Computed values

* RhBr₃ (C2/m), 2D sheet, 3L: HSE06+D3 ionization potential 7.1 eV
* (010) Cu₂HgSiS₃Se surface (Cm), t_film = 7.8 Å: HSE06 hybrid DFT ionization potential 6.5 eV
* Bi₃Sb₃S₂Te₇ (P1), 2D sheet, 1 ML: rVV10 (remark: doubtful) ionization potential 5.3 eV
* KCoCl3, (10-10) film, about 12 Å thick (on the ordered crystal's own axes), with Cs for the outermost K: r2SCAN meta-GGA ionization potential 4.7 eV
* (110) Pb₃SnS₂Se₂ surface (P4/mmm), t_film = 6.0 Å: DFT (PBEsol) ionization potential 4.3 eV
* SrS₃, film, in (100) orientation,, approx. thickness 13 Å, Se instead of the outermost S: BEEF-vdW ionization potential 5.7 eV
* Sr3PbTe4 (P4/mmm), (110) surface, 13.1 Å film: r2SCAN+rVV10 ionization potential 4.8 eV
* MgMn₂O₈ (P3̄m1), 2D sheet, 3L: r2SCAN+D3(BJ) ionization potential 8.8 eV
* (010) MgCd₂ZnO₄ surface (C2/m), t_film = 6.3 Å: DFT (PBEsol) ionization potential 5.0 eV
* (100) BaS₃ surface (Aea2), t_film = 6.8 Å: r2SCAN meta-GGA ionization potential 4.7 eV
* (001) AuAlS₂ surface (C2/c), t_film = 8.8 Å: HSE12s ionization potential 6.4 eV
* Ga₂SeS, 2D sheet: DFT (PBEsol) ionization potential 6.1 eV
* (112̄0) La₂ZnVO₆ surface (R3̄), t_film = 11.1 Å: HSE12 (remark: doubtful: this k-mesh is coarse for a metal) ionization potential 6.2 eV
* (110) cubic elpasolite Cs₂KInCl₆ surface, t_film = 15.4 Å: r2SCAN meta-GGA ionization potential 6.9 eV
* (112̄0) MgZn₂P₂ surface (P3̄m1), t_film = 7.8 Å: HISS ionization potential 5.2 eV
* (110) BaSr₃S₄ surface (P4/mmm), t_film = 15.2 Å: HISS ionization potential 5.3 eV